tetragonal iron cobalt indium nitride (FeCo2InN) (P4/mmm, tetragonal) by DFT (PBEsol) => bulk modulus K 201 GPa
tetragonal Co-Pt-Pd compound CoPtPd2 (I-4m2, tetragonal) by TM => magnetic moment per atom 0.72 Bohr magnetons per atom
Ir6Cu3AlIn2 (C2/m) by HSE06 hybrid DFT (remark: doubtful: it includes the strain energy of another functional's geometry) => formation enthalpy -0.01 eV/atom
orthorhombic Sr2LiAgIn4Pb2 (Amm2, orthorhombic) by TM => average DOS within approximately ±0.2 eV of the Fermi level 0.221 states/eV per atom